Simulation summary

Mn4Co2SiGe (P-4m2) by DFT (LDA) => net magnetic moment μ 0.75 μB/atom
Hf2MnSe3S3 (Cm, no. 8), on the lattice of Ti2MnSe3S3 by hybrid DFT (HSE06) => net magnetic moment μ 0.33 μB/atom
RuAu6Al (P4/mmm, no. 123) by DFT (r2SCAN) => net magnetic moment μ 0.00 μB/atom
OsS2Br12 (C2/m, no. 12) by DFT (LDA) => net magnetic moment μ 0.13 μB/atom